DFT results

Within r²SCAN, a near-interface arsenic vacancy in the Al2O3/Ga-terminated GaAs(001) stack (1.7 Å beneath interface 1 in GaAs, upper cation-terminated (001) GaAs–Al2O3 interface) (remark: one site in one model; the defect moves or rebonds away from this site; includes a wider rearrangement of the stack; the same calculation in HSE06 missed its lab check) is found to have a Fermi level position above the GaAs VBM where the stable charge state changes between -1 and -3 of 0.77 eV. Within r²SCAN, a near-interface arsenic vacancy in the HfO2/Ga-terminated GaAs(001) stack (interface 1, upper (001) surface of GaAs, cation-terminated, adjoining HfO2: site 1.8 Å within GaAs, bonded to 4 Ga) (remark: one site in one model; the defect moves or rebonds away from this site; not converged with the cell's size; the same calculation in HSE06 missed its lab check) is found to have a Fermi level position above the GaAs VBM where the stable charge state changes between -1 and -3 of 0.82 eV.